Computed values

When the gas-phase protolysis Ru(acac)2(CO)2 + H2O2 → Ru(acac)(OOH)(CO)2 + Hacac (Hacac: acetylacetone (enol), acac: acetylacetonate) is calculated with ωB97X-D3(BJ), the Ru-O distance (new bond in the first product) is 1.99 Å, the Ru-O Mayer bond order (new bond in the first product) is 1.00, the Hirshfeld charge on the Ru in the first product is 0.43 e, the H-O distance (new bond in the second product) is 1.01 Å and the H-O Mayer bond order (new bond in the second product) is 0.86.